Relaxed structures from a DFT study of the reaction SiH4 → SiH3* + H* (dissociative adsorption) on bare Al(111)

They can include metastable forms and reference structures, such as a clean host or a free molecule. Learned potentials proposed many of the starting structures, and made any amorphous part.

A slab (Al64H4Si), relaxed in r2SCAN+rVV10 with the first 32 atoms held:
69
Lattice="11.281 0 0 -5.6405 9.7696 0 0 0 25" pbc="T T F"
Al 0 1.628 6
Al 2.82 1.628 6
Al 5.641 1.628 6
Al 8.461 1.628 6
Al -1.41 4.071 6
Al 1.41 4.071 6
Al 4.23 4.071 6
Al 7.051 4.071 6
Al -2.82 6.513 6
Al 0 6.513 6
Al 2.82 6.513 6
Al 5.641 6.513 6
Al -4.23 8.956 6
Al -1.41 8.956 6
Al 1.41 8.956 6
Al 4.23 8.956 6
Al 1.41 0.814 8.303
Al 4.23 0.814 8.303
Al 7.051 0.814 8.303
Al 9.871 0.814 8.303
Al 0 3.257 8.303
Al 2.82 3.257 8.303
Al 5.64 3.257 8.303
Al 8.461 3.257 8.303
Al -1.41 5.699 8.303
Al 1.41 5.699 8.303
Al 4.23 5.699 8.303
Al 7.051 5.699 8.303
Al -2.82 8.141 8.303
Al 0 8.141 8.303
Al 2.82 8.141 8.303
Al 5.641 8.141 8.303
Al 5.641 -0.001 10.588
Al 8.46 0.001 10.588
Al 11.279 0.001 10.586
Al 1.408 2.444 10.581
Al 4.233 2.442 10.579
Al 7.051 2.443 10.589
Al 9.868 2.443 10.589
Al -2.821 4.885 10.589
Al -0.001 4.885 10.588
Al 2.82 4.887 10.586
Al 5.642 4.885 10.587
Al -4.23 7.326 10.587
Al -1.41 7.326 10.589
Al 1.409 7.328 10.588
Al 4.23 7.329 10.587
Al -2.819 9.767 10.579
Al -0.001 1.629 12.904
Al 2.821 1.629 12.877
Al 5.641 1.629 12.903
Al 8.459 1.631 12.909
Al -1.411 4.071 12.909
Al 1.41 4.071 12.903
Al 4.23 4.072 12.9
Al 7.051 4.074 12.906
Al -2.821 6.516 12.906
Al -0.001 6.515 12.907
Al 2.819 6.515 12.904
Al 5.639 6.515 12.902
Al -4.232 8.955 12.899
Al -1.408 8.958 12.902
Al 1.411 8.957 12.907
Al 4.23 8.957 12.904
H 2.327 0.497 16.056
H 3.578 2.566 16.156
Si 2.855 1.549 16.961
H 1.731 2.194 17.678
H 3.788 0.939 17.938

A slab (Al64H4Si), relaxed in r2SCAN+rVV10 with the first 32 atoms held:
69
Lattice="11.281 0 0 -5.6405 9.7696 0 0 0 25" pbc="T T F"
Al 0 1.628 6
Al 2.82 1.628 6
Al 5.641 1.628 6
Al 8.461 1.628 6
Al -1.41 4.071 6
Al 1.41 4.071 6
Al 4.23 4.071 6
Al 7.051 4.071 6
Al -2.82 6.513 6
Al 0 6.513 6
Al 2.82 6.513 6
Al 5.641 6.513 6
Al -4.23 8.956 6
Al -1.41 8.956 6
Al 1.41 8.956 6
Al 4.23 8.956 6
Al 1.41 0.814 8.303
Al 4.23 0.814 8.303
Al 7.051 0.814 8.303
Al 9.871 0.814 8.303
Al 0 3.257 8.303
Al 2.82 3.257 8.303
Al 5.64 3.257 8.303
Al 8.461 3.257 8.303
Al -1.41 5.699 8.303
Al 1.41 5.699 8.303
Al 4.23 5.699 8.303
Al 7.051 5.699 8.303
Al -2.82 8.141 8.303
Al 0 8.141 8.303
Al 2.82 8.141 8.303
Al 5.641 8.141 8.303
Al 8.46 0 10.588
Al 1.408 2.441 10.578
Al 4.232 2.441 10.579
Al 7.052 2.442 10.588
Al 9.869 2.442 10.588
Al -2.821 4.885 10.589
Al -0.003 4.886 10.583
Al 2.82 4.887 10.579
Al 5.643 4.886 10.585
Al -4.23 7.327 10.589
Al -1.411 7.327 10.589
Al 1.41 7.328 10.588
Al 4.231 7.328 10.588
Al -2.82 9.766 10.583
Al 0.001 9.769 10.588
Al 5.639 9.768 10.588
Al -0.001 1.628 12.9
Al 2.82 1.627 12.885
Al 5.641 1.628 12.902
Al 8.46 1.628 12.907
Al -1.41 4.07 12.904
Al 1.409 4.071 12.885
Al 4.231 4.071 12.888
Al 7.05 4.07 12.906
Al -2.821 6.513 12.906
Al -0.001 6.513 12.904
Al 2.82 6.513 12.902
Al 5.64 6.513 12.905
Al -4.231 8.956 12.904
Al -1.41 8.956 12.904
Al 1.41 8.955 12.906
Al 4.23 8.955 12.906
H 2.851 1.813 16.141
H 1.54 3.849 16.117
H 3.957 3.968 16.185
Si 2.769 3.206 16.645
H 2.727 3.195 18.128

A slab (Al64H4Si), relaxed in r2SCAN+rVV10 with the first 32 atoms held:
69
Lattice="11.281 0 0 -5.6405 9.7696 0 0 0 25" pbc="T T F"
Al 0 1.628 6
Al 2.82 1.628 6
Al 5.641 1.628 6
Al 8.461 1.628 6
Al -1.41 4.071 6
Al 1.41 4.071 6
Al 4.23 4.071 6
Al 7.051 4.071 6
Al -2.82 6.513 6
Al 0 6.513 6
Al 2.82 6.513 6
Al 5.641 6.513 6
Al -4.23 8.956 6
Al -1.41 8.956 6
Al 1.41 8.956 6
Al 4.23 8.956 6
Al 1.41 0.814 8.303
Al 4.23 0.814 8.303
Al 7.051 0.814 8.303
Al 9.871 0.814 8.303
Al 0 3.257 8.303
Al 2.82 3.257 8.303
Al 5.64 3.257 8.303
Al 8.461 3.257 8.303
Al -1.41 5.699 8.303
Al 1.41 5.699 8.303
Al 4.23 5.699 8.303
Al 7.051 5.699 8.303
Al -2.82 8.141 8.303
Al 0 8.141 8.303
Al 2.82 8.141 8.303
Al 5.641 8.141 8.303
Al 0.007 0.002 10.57
Al 2.815 0.022 10.606
Al 5.638 0.002 10.563
Al 8.461 0.001 10.574
Al -1.409 2.446 10.57
Al 4.211 2.432 10.599
Al 7.051 2.446 10.579
Al -2.821 4.889 10.578
Al 0.021 4.867 10.606
Al 2.798 4.869 10.597
Al 5.645 4.888 10.577
Al -4.227 7.326 10.58
Al -1.418 7.322 10.578
Al 1.41 7.328 10.564
Al 4.236 7.327 10.576
Al 1.432 2.462 10.661
Al -0.034 1.612 12.864
Al 5.659 1.621 12.87
Al 8.451 1.625 12.884
Al -1.436 4.068 12.869
Al 4.248 4.081 12.854
Al 7.054 4.074 12.887
Al -2.826 6.512 12.892
Al -0.004 6.529 12.863
Al 2.824 6.534 12.859
Al 5.643 6.516 12.887
Al -4.244 8.935 12.874
Al -1.397 8.94 12.863
Al 1.411 8.96 12.875
Al 4.223 8.953 12.88
Al 2.835 1.6 13.078
Al 1.394 4.098 13.164
H 1.399 4.106 14.781
Si 2.867 1.539 15.574
H 3.491 0.274 16.07
H 3.662 2.668 16.138
H 1.499 1.603 16.163

A slab (Al64H4Si), relaxed in r2SCAN+rVV10 with the first 32 atoms held:
69
Lattice="11.281 0 0 -5.6405 9.7696 0 0 0 25" pbc="T T F"
Al 0 1.628 6
Al 2.82 1.628 6
Al 5.64 1.628 6
Al 8.461 1.628 6
Al -1.41 4.071 6
Al 1.41 4.071 6
Al 4.23 4.071 6
Al 7.051 4.071 6
Al -2.82 6.513 6
Al 0 6.513 6
Al 2.82 6.513 6
Al 5.64 6.513 6
Al -4.23 8.956 6
Al -1.41 8.956 6
Al 1.41 8.956 6
Al 4.23 8.956 6
Al 1.41 0.814 8.303
Al 4.23 0.814 8.303
Al 7.051 0.814 8.303
Al 9.871 0.814 8.303
Al 0 3.257 8.303
Al 2.82 3.257 8.303
Al 5.64 3.257 8.303
Al 8.461 3.257 8.303
Al -1.41 5.699 8.303
Al 1.41 5.699 8.303
Al 4.23 5.699 8.303
Al 7.051 5.699 8.303
Al -2.82 8.141 8.303
Al 0 8.141 8.303
Al 2.82 8.141 8.303
Al 5.64 8.141 8.303
Al -0.001 0.001 10.59
Al 8.461 0 10.59
Al 1.408 2.443 10.587
Al 4.23 2.443 10.581
Al 7.053 2.444 10.586
Al 9.869 2.443 10.591
Al -2.82 4.885 10.591
Al -0.001 4.883 10.591
Al 2.82 4.886 10.59
Al 5.641 4.885 10.59
Al -4.23 7.327 10.589
Al -1.41 7.324 10.587
Al 1.41 7.326 10.591
Al 4.231 7.328 10.59
Al -2.822 9.768 10.582
Al 0.001 9.768 10.58
Al -0.002 1.628 12.905
Al 2.82 1.628 12.891
Al 5.642 1.627 12.881
Al 8.459 1.629 12.909
Al -1.412 4.07 12.91
Al 1.41 4.069 12.905
Al 4.23 4.07 12.905
Al 7.05 4.073 12.904
Al -2.822 6.516 12.904
Al -0.002 6.514 12.908
Al 2.819 6.513 12.905
Al 5.639 6.514 12.903
Al -4.232 8.955 12.904
Al -1.409 8.956 12.884
Al 1.411 8.955 12.903
Al 4.23 8.956 12.903
H 5.43 1.567 16.149
H 3.009 1.509 16.182
H -1.372 9.212 16.195
Si 4.243 0.847 16.673
H 4.262 0.868 18.156

A slab (Al64H4Si), relaxed in r2SCAN+rVV10 with the first 32 atoms held:
69
Lattice="11.281 0 0 -5.6405 9.7696 0 0 0 25" pbc="T T F"
Al 0 1.628 6
Al 2.82 1.628 6
Al 5.641 1.628 6
Al 8.461 1.628 6
Al -1.41 4.071 6
Al 1.41 4.071 6
Al 4.23 4.071 6
Al 7.051 4.071 6
Al -2.82 6.513 6
Al 0 6.513 6
Al 2.82 6.513 6
Al 5.641 6.513 6
Al -4.23 8.956 6
Al -1.41 8.956 6
Al 1.41 8.956 6
Al 4.23 8.956 6
Al 1.41 0.814 8.303
Al 4.23 0.814 8.303
Al 7.051 0.814 8.303
Al 9.871 0.814 8.303
Al 0 3.257 8.303
Al 2.82 3.257 8.303
Al 5.64 3.257 8.303
Al 8.461 3.257 8.303
Al -1.41 5.699 8.303
Al 1.41 5.699 8.303
Al 4.23 5.699 8.303
Al 7.051 5.699 8.303
Al -2.82 8.141 8.303
Al 0 8.141 8.303
Al 2.82 8.141 8.303
Al 5.641 8.141 8.303
Al 0 0.02 10.597
Al 2.817 0.027 10.597
Al 5.641 0 10.564
Al 8.463 0.002 10.563
Al -1.388 2.436 10.607
Al 4.204 2.433 10.607
Al 7.05 2.452 10.578
Al -0.002 4.878 10.569
Al 2.822 4.882 10.57
Al 5.645 4.883 10.577
Al 8.458 4.882 10.58
Al -1.414 7.323 10.576
Al 1.411 7.327 10.574
Al 4.233 7.324 10.579
Al 7.052 7.321 10.577
Al 1.415 2.414 10.66
Al 5.656 1.623 12.863
Al 8.44 1.625 12.862
Al -1.422 4.094 12.873
Al 1.415 4.108 12.863
Al 4.243 4.095 12.868
Al 7.051 4.076 12.892
Al -2.82 6.51 12.888
Al 0.001 6.518 12.881
Al 2.822 6.523 12.883
Al 5.641 6.511 12.888
Al -4.231 8.936 12.855
Al -1.394 8.942 12.86
Al 4.214 8.943 12.869
Al 1.413 8.952 12.876
Al -0.033 1.629 13.076
Al 2.85 1.629 13.167
H 2.849 1.619 14.784
Si -0.132 1.669 15.571
H 9.738 1.797 16.047
H 0.409 0.412 16.162
H 0.624 2.813 16.155

A slab (Al64H4Si), relaxed in r2SCAN+rVV10 with the first 32 atoms held:
69
Lattice="11.281 0 0 -5.6405 9.7696 0 0 0 25" pbc="T T F"
Al 0 1.628 6
Al 2.82 1.628 6
Al 5.641 1.628 6
Al 8.461 1.628 6
Al -1.41 4.071 6
Al 1.41 4.071 6
Al 4.23 4.071 6
Al 7.051 4.071 6
Al -2.82 6.513 6
Al 0 6.513 6
Al 2.82 6.513 6
Al 5.641 6.513 6
Al -4.23 8.956 6
Al -1.41 8.956 6
Al 1.41 8.956 6
Al 4.23 8.956 6
Al 1.41 0.814 8.303
Al 4.23 0.814 8.303
Al 7.051 0.814 8.303
Al 9.871 0.814 8.303
Al 0 3.257 8.303
Al 2.82 3.257 8.303
Al 5.64 3.257 8.303
Al 8.461 3.257 8.303
Al -1.41 5.699 8.303
Al 1.41 5.699 8.303
Al 4.23 5.699 8.303
Al 7.051 5.699 8.303
Al -2.82 8.141 8.303
Al 0 8.141 8.303
Al 2.82 8.141 8.303
Al 5.641 8.141 8.303
Al 0.005 -0.001 10.574
Al 2.83 0.024 10.63
Al 5.633 0.004 10.608
Al 8.459 0 10.579
Al -1.402 2.441 10.58
Al 1.436 2.427 10.608
Al 4.213 2.421 10.631
Al 7.064 2.451 10.569
Al -2.816 4.882 10.58
Al 0.005 4.879 10.579
Al 2.823 4.881 10.572
Al 5.649 4.879 10.584
Al -4.221 7.323 10.586
Al -1.411 7.311 10.57
Al 1.409 7.329 10.579
Al 4.233 7.326 10.581
Al -0.049 1.626 12.867
Al 8.465 1.627 12.9
Al 5.706 1.658 12.882
Al -1.42 4.076 12.896
Al 1.386 4.113 12.863
Al 4.24 4.073 12.876
Al 7.065 4.081 12.896
Al -2.822 6.497 12.897
Al 0.002 6.51 12.9
Al 2.825 6.51 12.899
Al 5.645 6.511 12.898
Al -4.228 8.948 12.881
Al -1.404 8.885 12.884
Al 1.429 8.944 12.879
Al 4.233 8.951 12.898
Al 2.736 1.673 13.131
H 4.421 0.704 13.771
Si 2.579 1.84 15.615
H 1.366 2.583 16.065
H 3.76 2.554 16.188
H 2.535 0.498 16.268

A slab (Al64H4Si), relaxed in r2SCAN+rVV10 with the first 32 atoms held:
69
Lattice="11.281 0 0 -5.6405 9.7696 0 0 0 25" pbc="T T F"
Al 0 1.628 6
Al 2.82 1.628 6
Al 5.641 1.628 6
Al 8.461 1.628 6
Al -1.41 4.071 6
Al 1.41 4.071 6
Al 4.23 4.071 6
Al 7.051 4.071 6
Al -2.82 6.513 6
Al 0 6.513 6
Al 2.82 6.513 6
Al 5.641 6.513 6
Al -4.23 8.956 6
Al -1.41 8.956 6
Al 1.41 8.956 6
Al 4.23 8.956 6
Al 1.41 0.814 8.303
Al 4.23 0.814 8.303
Al 7.051 0.814 8.303
Al 9.871 0.814 8.303
Al 0 3.257 8.303
Al 2.82 3.257 8.303
Al 5.64 3.257 8.303
Al 8.461 3.257 8.303
Al -1.41 5.699 8.303
Al 1.41 5.699 8.303
Al 4.23 5.699 8.303
Al 7.051 5.699 8.303
Al -2.82 8.141 8.303
Al 0 8.141 8.303
Al 2.82 8.141 8.303
Al 5.641 8.141 8.303
Al 0.005 0 10.57
Al 2.83 0.024 10.627
Al 5.635 0.003 10.606
Al 8.459 0.001 10.58
Al -1.401 2.442 10.58
Al 1.437 2.426 10.609
Al 4.214 2.421 10.629
Al 7.066 2.452 10.569
Al -2.815 4.882 10.58
Al 0.005 4.877 10.581
Al 2.823 4.88 10.571
Al 5.649 4.878 10.585
Al -4.22 7.323 10.586
Al -1.41 7.309 10.569
Al 1.41 7.328 10.58
Al 4.234 7.325 10.581
Al -0.047 1.63 12.863
Al 8.467 1.629 12.901
Al 5.707 1.663 12.881
Al -1.421 4.077 12.897
Al 1.386 4.107 12.866
Al 4.242 4.07 12.876
Al 7.066 4.083 12.895
Al -2.821 6.498 12.895
Al 0.003 6.507 12.902
Al 2.825 6.508 12.898
Al 5.646 6.513 12.896
Al -1.405 8.883 12.88
Al 1.428 8.945 12.881
Al -4.223 8.952 12.878
Al 4.234 8.952 12.897
Al 2.739 1.676 13.16
H 4.417 0.708 13.739
Si 2.444 1.845 15.637
H 1.119 1.33 16.092
H 2.542 3.247 16.142
H 3.486 1.052 16.356
